Calculated properties

crystal & theory & remark & specific resistance [fΩ m²] & mean electron reflection probability [%] & Landauer conductance per area [×10¹⁵ S/m²] \\
\hline
Σ97 (978)[11-2] symmetric tilt grain boundary in bcc Ta & r2SCAN + Landauer transport & this method missed its lab check; may depend on the cell's size; may not be converged & 0.894 & 60.5 & 0.6771 \\